Calculated properties

monoclinic GdTiNbO$_6$ (P2$_1$/c, no. 14), pair: Nb Ti by PET-OMATPES, in a cluster expansion on structures that the potential relaxed and DFT didn't => ordering energy by a learned potential's cluster expansion 7 meV per atom
tetragonal TaAu$_2$ (I4/mmm, no. 139) by PET-MAD, in a cluster expansion on structures that the potential relaxed and DFT didn't => ordering energy by a learned potential's cluster expansion 87 meV per atom